Simulation summary

## monoclinic Li24TiNb7O32 (Cm, No. 8)
r²SCAN results
rigidity modulus: 59 GPa
modulus of elasticity in tension: 148 GPa

## kesterite Na2ZnSnS4(121)
r²SCAN results
γ_surf: 0.49 J/m²

## orthorhombic ZrZn2Ge2 (Cmcm, No. 63)
r²SCAN results
calculated energy gap: 0.00 eV

## tetragonal Pd3Cu (I4/mmm, No. 139)
r²SCAN results
volume per atom: 14.2 Å^3/atom

## orthorhombic In11RhMo12O48 (Cmmm, No. 65)
r²SCAN+U results
crystal density: 6.34 g/cm3
energy relative to the most stable decomposition products: 8 meV/atom

## monoclinic PbTi2O6 (C2/m, No. 12), neutral vacancy on the Ti sublattice
r²SCAN results
change in net spin moment caused by a single vacancy: 0.00 Bohr magnetons

## monoclinic Zr2Ta2C3 (C2/m, No. 12), Cl in an interstitial position
r²SCAN results
binding energy for single-Cl insertion: -1.59 eV
volume change on inserting one Cl atom: 12.7 Å^3
change in the cell's net magnetic moment due to a single chlorine interstitial: 0.00 Bohr magnetons

## orthorhombic ordered Sn0.25Ge0.75O2 (Immm, No. 71), Bi-on-Sn substitution
r²SCAN, against HSE06's band edges results
donor ionization energy ΔE_D from the conduction band edge: 1.00 eV
depth of the defect's deepest level from the nearer band edge: 1.00 eV